DFT results

Compound	Space group	System	Method	Result
CsGdS4	P4/nbm	temperature: 300	Boltzmann equation in the hybrid HSE06	avg. phonon linewidth/frequency (300 K, BTE, HSE06) 1.80 %; HSE06 BTE fraction of phonon thermal conductivity arising from intermode tunneling at 300 K 5.00 %
scandium digermanide	Cmcm	-	DFT-r2SCAN	heat of formation -0.6 eV per atom